CoPd5 (Amm2) by DFT (r2SCAN) → magnetization M 0.6 μB per atom
SnPb4S2Se3 (R-3m) by PET-OMat-S (machine-learned potential) → single-crystal elastic constant C44 38.61 GPa, Hill-averaged Poisson ratio 0.286, polycrystalline longitudinal sound velocity 3.302 km/s, aggregate shear-wave velocity V_S 1.809 km/s, θ_D^el 196.8 K
Au2AsSe (R-3m) by DFT (r2SCAN) → enthalpy of formation 0.1 eV per atom
CuMgO2 (I4mm) by vdW-DF3-opt2 → single-crystal elastic constant C44 -7.14 GPa
PdNiSi2 (P4mm) by DFT-PBEsol → compression modulus 179 GPa
Al3AgMn2 (P4/mmm), under uniaxial strain of -1.5% in the [001] direction by DFT-PBEsol → near-Fermi-level density of states (DOS, window half-width ≈ 0.2 eV) 0.541 states/eV per atom, spin polarisation in the vicinity of the Fermi level -32.89 %, largest atomic spin magnetic moment 2.035 μ_B, MAE per atom (> 0 for easy axis) 0.094 meV/atom, MAE density (easy axis if positive) 1.102 MJ/m³, orbital moment m_orb of the most strongly magnetic element 0.030 μ_B
Cd2HgSe2Te (Cm) by optB88-vdW → computed band gap 0.0 eV
In4PAsSb2 (Fmm2) by hybrid DFT (HSE06) → computed band gap 0.2 eV